addition Nb((CH3)3CN)(N(CH3)2)3(g) + SiH2Cl2(g) → Nb(SiH2ClNC(CH3)3)(N(CH3)2)3Cl(g) | ωB97X-D3(BJ) | q_Hirshfeld(Nb) in the first reactant: 0.78 e | length of the reacting Si–Cl bond in the second reactant: 2.04 angstrom | MBO(Si–Cl) for the reacting bond in the second reactant: 1.18 | Hirshfeld charge at the Si center of the second reactant: 0.35 e